DFT results

Task: estimate the r2SCAN meta-GGA result for Al2AsSb (I-42d) (+2.4% biaxial strain in the (001) plane).
Answer: volume 27 A^3/atom

Task: estimate the GGA-PBEsol result for gadolinium pyrosilicate (C2/m) (under an applied pressure of 5 GPa) (remark: without LO-TO splitting).
Answer: highest phonon wavenumber at q = 0 (without LO–TO splitting) 1058 cm^-1

Task: estimate the SCAN result for KNa2Bi (Fm-3m).
Answer: volume 30 A^3/atom

Task: estimate the HSE06 hybrid DFT result for Cd4SSeTe2 (R3m).
Answer: volume 31 A^3/atom

Q: What does GGA-PBEsol give for Sr2PdPtSn6 (Amm2)?
A: The B_0 is 68 GPa.

Q: What does HSE06 hybrid DFT give for TaNb2Au3 (P4/mmm) (keeping the TaNb2Rh3 lattice)?
A: The density of states within about 0.2 eV of the Fermi energy is 0.456 states/eV per atom.

Q: What does r2SCAN+D3(BJ)-ATM give for Cu2CdSiS2Te2 (C2) (remark: without LO-TO splitting)?
A: The highest phonon wavenumber at q = 0 (without LO–TO splitting) is 472 cm^-1.

Task: estimate the BEEF-vdW result for SnBeSeTe (P6_3mc).
Answer: elastic stiffness c13 4.28 GPa, elastic stiffness c33 9.11 GPa, elastic stiffness c44 2.21 GPa and Poisson's ratio (Voigt–Reuss–Hill average) 0.242